Computed values

Crystal & Symmetry & System & Method & Result \\
\hline
Ni2RuGe & Fm-3m & - & PBE & formation enthalpy 0.09 eV atom⁻¹ \\
ZrAg & R-3m & - & PET-MAD-S 1.6 (machine-learned potential) & compression modulus 69 GPa \\
Mo3WS8 & P-6m2 & - & PBE+D3(BJ) & theoretical min. direct gap 1.577 eV \\
L12 AuPd3 & - & +1% biaxial strain in the (110) plane & r²SCAN & average volume per atom 15.8 Å^3/atom \\
Hg2Ga2SSe3 & - & sheet & PET-OMAD-S (machine-learned potential) & formation enthalpy -0.12 eV atom⁻¹ \\
SnMoS4 & P2/m & - & r2SCAN+rVV10 & mean first-shell distance at the S site 2.473 angstrom \\
Ni2IrSi6 & I4/mmm & - & PBE & formation enthalpy -0.42 eV atom⁻¹ \\
TaTi3Si4 & Pm & - & vdW-DF-cx & theoretical band gap Eg 0.00 eV \\